First-principles data

HSE06+D3 predicts that Sb2SeSnTe4 [P1] has an alloy formation enthalpy from the P1 parent compounds Sb2SnSe5 and Sb2SnTe5 of -5.420 meV per atom.